## triclinic HgZnCd2Mg2Te6 (P1), ordered, space group C2, 75% unlike pairs
r²SCAN+D4 results
remark: doubtful: it includes the strain energy of another functional's geometry
energy relative to the C2 ordering with 50% unlike pairs: 0.953 meV/atom